Calculated properties

formula, space group, functional, density of states within about 0.4 eV of the Fermi level [states/eV per atom]
Pb6C5Ge, Pmm2, SCAN, 0.114